First-principles data

Calculations on Cs₂MnF₂Cl₄ [I4/mmm] with GGA-PBEsol yield an enthalpy of formation of -1.91 eV/atom.

Calculations on MgScAu [P-62m] with PET-OMat-S (machine-learned potential) (remark: doubtful: it relaxed to a cell whose proportions differ from the given one's by over 8%) yield an enthalpy of formation of -0.62 eV/atom.

Calculations on NbW₂Se₄Te₂ [P3m1] with HSE (remark: doubtful: it includes the strain energy of another functional's geometry) yield an enthalpy of formation of -0.53 eV/atom.

With HSE, we obtain for HfMoS₂Te₂ [P6̄m2] (remark: doubtful: it includes the strain energy of another functional's geometry) an enthalpy of formation of -0.91 eV/atom.

Calculations on VWO₅ [C2/c] with r²SCAN yield an enthalpy of formation of -2.38 eV/atom.

With r²SCAN, we obtain for Zr3NbCN3 [P4/mmm] an enthalpy of formation of -1.57 eV/atom.

Calculations on Mn₂PdFe₉ [P4/mmm] with r²SCAN (remark: doubtful: it includes the strain energy of another functional's geometry) yield an enthalpy of formation of 0.15 eV/atom.

Calculations on Fe₃PtNi₂ [P3m1] with r²SCAN yield an enthalpy of formation of 0.05 eV/atom.

With GGA-PBEsol, we obtain for In₃NAsSb [Cm] (ordering with Cm symmetry, 56% of pairs unlike) an enthalpy of formation of 0.12 eV/atom.

With LDA, we obtain for Zr₃Nb₃Ir₂ [Pmm2] (remark: doubtful: it includes the strain energy of another functional's geometry) an enthalpy of formation of -0.42 eV/atom.

Calculations on ordered W₀.₂₅Mo₀.₇₅S₁.₇₅Se₀.₂₅ [P3m1] with HSE06+D3(BJ) yield an enthalpy of formation of -1.02 eV/atom.

Calculations on Hf₂InO [P6₃/mmc] with TPSS (remark: doubtful: it includes the strain energy of another functional's geometry) yield an enthalpy of formation of -1.28 eV/atom.

With PET-OMat-S (machine-learned potential), we obtain for ordered In₀.₂Ga₀.₈P₀.₄As₀.₆ [Imm2] an enthalpy of formation of -0.32 eV/atom.

Calculations on CsVCl₆ [R3̄m] with rev-vdW-DF2 (remark: doubtful: it includes the strain energy of another functional's geometry) yield an enthalpy of formation of -1.48 eV/atom.

Calculations on Zr₂MoSi₂ [P4/mbm] with GGA-PBEsol yield an enthalpy of formation of -0.87 eV/atom.

Calculations on Ni₃Tl₂SeS [R3m] with GGA-PBEsol yield an enthalpy of formation of -0.28 eV/atom.